LDA + Kubo-Greenwood on PBEsol geometries predicts that randomly placed Ar atoms on Co sites in CoSi2 (Fm-3m) (2.9 per 100 lattice sites, or 9% of the Co sites, atoms at rest, averaged over directions) (remark: many defects may have changed form on relaxing) has a residual resistivity of 88.9 μΩ cm and a residual resistivity per defect concentration of 31 μΩ cm per % of sites.

r2SCAN + Kubo-Greenwood on PBEsol geometries gives site-exchange disorder in Al3Ru2 (I4/mmm) (long-range order parameter 0.75, where 1 is ordered and 0 random, begun with parallel moments, atoms at rest, averaged over directions, two spin channels in parallel) (remark: not checked against measurements; spin mixing could raise it; the true value may be far higher, owing to localization; some moments ended antiparallel, which may not be the lowest order; this functional tends to overestimate metals' moments; relaxed without spin) a residual resistivity of 324 μΩ cm.

r2SCAN + Kubo-Greenwood on PBEsol geometries predicts that randomly placed Ti atoms on Al sites in RhAl (Pm-3m) (2.8 per 100 lattice sites, or 6% of the Al sites, atoms at rest, averaged over directions) (remark: the extrapolation to zero broadening is over 20% unsure) has a residual resistivity of 39.6 μΩ cm and a residual resistivity per defect concentration of 14 μΩ cm per % of sites.

r2SCAN + Kubo-Greenwood on PBEsol geometries gives O atoms randomly occupying interstitial sites in TiSi2 (Cmcm) (6.1 per 100 lattice sites, begun on the site that a later DFT search found, atoms at rest, averaged over directions) (remark: not checked against measurements) a residual resistivity of 126 μΩ cm and a residual resistivity per defect concentration of 21 μΩ cm per % of sites.

PBEsol + Kubo-Greenwood gives randomly distributed Ru_W substitutional defects in WC (P-6m2) (2.9 per 100 lattice sites, or 6% of the W sites, atoms at rest, averaged over directions) (remark: over 15% unsure, as the sampled cells differ; the extrapolation to zero broadening is over 20% unsure; the cells have too few levels near the Fermi level for a sure extrapolation) a residual resistivity of 109 μΩ cm and a residual resistivity per defect concentration of 37 μΩ cm per % of sites.

LDA + Kubo-Greenwood on PBEsol geometries predicts that randomly distributed Ag_Cu substitutional defects in Cu (Fm-3m) (12.0 per 100 lattice sites, atoms at rest, averaged over directions) has a residual resistivity of 0.95 μΩ cm and a residual resistivity per defect concentration of 0.079 μΩ cm per % of sites.

LDA + Kubo-Greenwood on PBEsol geometries predicts that non-crystalline Ta48C12N40 (melt-quenched, atoms at rest) (remark: the same calculation in r2SCAN missed its lab check on glasses; the true value may be far higher, owing to localization; some light atoms bonded to each other; a learned potential made the glass) has a residual resistivity of 285 μΩ cm.

LDA + Kubo-Greenwood on PBEsol geometries predicts that randomly distributed Ni_Al substitutional defects in ScAl3 (Pm-3m) (2.9 per 100 lattice sites, or 4% of the Al sites, atoms at rest, averaged over directions) has a residual resistivity of 25.9 μΩ cm and a residual resistivity per defect concentration of 9.0 μΩ cm per % of sites.

r2SCAN + Kubo-Greenwood on PBEsol geometries predicts that randomly distributed W_Ta substitutional defects in Ta (Im-3m) (6.0 per 100 lattice sites, atoms at rest, averaged over directions) has a residual resistivity of 3.0 μΩ cm and a residual resistivity per defect concentration of 0.50 μΩ cm per % of sites.

LDA + Kubo-Greenwood on PBEsol geometries gives randomly distributed Sc_Al substitutional defects in AlSc (Pm-3m) (6.1 per 100 lattice sites, or 12% of the Al sites, begun with parallel moments, atoms at rest, averaged over directions, two spin channels in parallel) (remark: spin mixing could raise it; relaxed without spin) a residual resistivity of 143 μΩ cm and a residual resistivity per defect concentration of 23 μΩ cm per % of sites.

LDA + Kubo-Greenwood on PBEsol geometries predicts that non-crystalline Ru45Al30N25 (melt-quenched, atoms at rest) (remark: the same calculation in r2SCAN missed its lab check on glasses; its elements have begun to separate, so it may depend on the cell's size; not fully relaxed; a learned potential made the glass) has a residual resistivity of 243 μΩ cm.

PBEsol + Kubo-Greenwood gives randomly placed Ru atoms on Al sites in Al (Fm-3m) (2.9 per 100 lattice sites, atoms at rest, averaged over directions) a residual resistivity of 14.4 μΩ cm and a residual resistivity per defect concentration of 5.0 μΩ cm per % of sites.

r2SCAN + Kubo-Greenwood on PBEsol geometries gives randomly distributed I_Rh substitutional defects in Rh (Fm-3m) (5.8 per 100 lattice sites, atoms at rest, averaged over directions) a residual resistivity of 25.1 μΩ cm and a residual resistivity per defect concentration of 4.4 μΩ cm per % of sites.

LDA + Kubo-Greenwood on PBEsol geometries gives non-crystalline Ti48B12N40 (melt-quenched, atoms at rest) (remark: the same calculation in r2SCAN missed its lab check on glasses; some light atoms bonded to each other; a learned potential made the glass) a residual resistivity of 259 μΩ cm.

LDA + Kubo-Greenwood on PBEsol geometries gives site-exchange disorder in TiAl3 (I4/mmm) (D022 structure, long-range order parameter 0.75, where 1 is ordered and 0 random, begun with parallel moments, atoms at rest, averaged over directions, two spin channels in parallel) (remark: not checked against measurements; spin mixing could raise it; relaxed without spin) a residual resistivity of 162 μΩ cm.

LDA + Kubo-Greenwood on PBEsol geometries gives N atoms randomly occupying interstitial sites in CoSi (P2_13) (6.2 per 100 lattice sites, begun with parallel moments, atoms at rest, averaged over directions, two spin channels in parallel) (remark: not checked against measurements; spin mixing could raise it; unreliable and perhaps mostly an artifact, as the method gives even the perfect crystal a sizable resistivity; the host has few or slow carriers, so it may be off severalfold) a residual resistivity of 397 μΩ cm and a residual resistivity per defect concentration of 64 μΩ cm per % of sites.

LDA + Kubo-Greenwood on PBEsol geometries predicts that randomly distributed La vacancies in LaAl2 (Fd-3m) (5.9 per 100 lattice sites, or 18% of the La sites, atoms at rest, averaged over directions) has a residual resistivity of 97.0 μΩ cm and a residual resistivity per defect concentration of 16 μΩ cm per % of sites.

LDA + Kubo-Greenwood on PBEsol geometries gives amorphous Ti60Al15O25 (melt-quenched, atoms at rest) (remark: the same calculation in r2SCAN missed its lab check on glasses; a learned potential made the glass) a residual resistivity of 220 μΩ cm.

PBEsol + Kubo-Greenwood predicts that randomly placed Ar atoms on Al sites in CuAl2 (I4/mcm) (2.9 per 100 lattice sites, or 4% of the Al sites, atoms at rest, averaged over directions) (remark: many defects may have changed form on relaxing) has a residual resistivity of 27.8 μΩ cm and a residual resistivity per defect concentration of 9.7 μΩ cm per % of sites.

r2SCAN + Kubo-Greenwood on PBEsol geometries predicts that randomly placed Sn atoms on Mo sites in Mo (Im-3m) (12.0 per 100 lattice sites, atoms at rest, averaged over directions) has a residual resistivity of 104 μΩ cm and a residual resistivity per defect concentration of 8.7 μΩ cm per % of sites.

r2SCAN + Kubo-Greenwood on PBEsol geometries predicts that randomly distributed Cu_Ta substitutional defects in Ta2N (P-3m1) (12.1 per 100 lattice sites, or 18% of the Ta sites, atoms at rest, averaged over directions) has a residual resistivity of 200 μΩ cm and a residual resistivity per defect concentration of 16 μΩ cm per % of sites.

PBEsol + Kubo-Greenwood gives site-exchange disorder in AlNi3 (Pm-3m) (long-range order parameter 0.74, where 1 is ordered and 0 random, begun with parallel moments, atoms at rest, averaged over directions, two spin channels in parallel) (remark: not checked against measurements; spin mixing could raise it; spin-orbit coupling, which is left out, would probably raise it; functionals differ widely on it; any ferromagnetism of this host is weak, and may not be real) a residual resistivity of 73.7 μΩ cm.

LDA + Kubo-Greenwood on PBEsol geometries gives randomly distributed Ti_Ru substitutional defects in Ru (P6_3/mmc) (12.0 per 100 lattice sites, atoms at rest, averaged over directions) a residual resistivity of 45.1 μΩ cm and a residual resistivity per defect concentration of 3.8 μΩ cm per % of sites.

LDA + Kubo-Greenwood on PBEsol geometries predicts that amorphous Ti30Si45N25 (melt-quenched, atoms at rest) (remark: the same calculation in r2SCAN missed its lab check on glasses; glasses richer in Si come out far too low; quenched so fast that a real film may be bonded otherwise; a learned potential made the glass) has a residual resistivity of 209 μΩ cm.

r2SCAN + Kubo-Greenwood on PBEsol geometries predicts that randomly placed Si vacancies in TiSi (Pnma) (6.2 per 100 lattice sites, or 12% of the Si sites, begun with parallel moments, atoms at rest, averaged over directions, two spin channels in parallel) (remark: spin mixing could raise it; may be somewhat high, as the method gives the perfect crystal a resistivity too; the host has few or slow carriers, so it may be off severalfold; this functional tends to overestimate metals' moments; relaxed without spin) has a residual resistivity of 158 μΩ cm and a residual resistivity per defect concentration of 25 μΩ cm per % of sites.

r2SCAN + Kubo-Greenwood on PBEsol geometries gives randomly distributed Si vacancies in ScSi (Cmcm) (6.2 per 100 lattice sites, or 12% of the Si sites, begun with parallel moments, atoms at rest, averaged over directions, two spin channels in parallel) (remark: over 15% unsure, as the sampled cells differ; spin mixing could raise it; from only two cells; this functional tends to overestimate metals' moments; relaxed without spin) a residual resistivity of 119 μΩ cm and a residual resistivity per defect concentration of 19 μΩ cm per % of sites.

LDA + Kubo-Greenwood on PBEsol geometries predicts that amorphous Ti72Al18C10 (melt-quenched, atoms at rest) (remark: the same calculation in r2SCAN missed its lab check on glasses; a learned potential made the glass) has a residual resistivity of 177 μΩ cm.

LDA + Kubo-Greenwood on PBEsol geometries gives non-crystalline Ti60Si15N25 (melt-quenched, atoms at rest) (remark: the same calculation in r2SCAN missed its lab check on glasses; quenched so fast that a real film may be bonded otherwise; a learned potential made the glass) a residual resistivity of 211 μΩ cm.

r2SCAN + Kubo-Greenwood on PBEsol geometries predicts that randomly placed Re atoms on W sites in W (Im-3m) (6.0 per 100 lattice sites, atoms at rest, averaged over directions) (remark: spin-orbit coupling, which is left out, would probably raise it) has a residual resistivity of 3.3 μΩ cm and a residual resistivity per defect concentration of 0.55 μΩ cm per % of sites.

LDA + Kubo-Greenwood on PBEsol geometries gives randomly distributed Hf_Al substitutional defects in AlNi (Pm-3m) (2.8 per 100 lattice sites, or 6% of the Al sites, atoms at rest, averaged over directions) a residual resistivity of 21.0 μΩ cm and a residual resistivity per defect concentration of 7.4 μΩ cm per % of sites.

LDA + Kubo-Greenwood on PBEsol geometries gives non-crystalline Ta45Ti30N25 (melt-quenched, atoms at rest) (remark: the same calculation in r2SCAN missed its lab check on glasses; a learned potential made the glass) a residual resistivity of 176 μΩ cm.

LDA + Kubo-Greenwood on PBEsol geometries predicts that non-crystalline Ti48Si12C40 (melt-quenched, atoms at rest) (remark: the same calculation in r2SCAN missed its lab check on glasses; some light atoms bonded to each other; a learned potential made the glass) has a residual resistivity of 223 μΩ cm.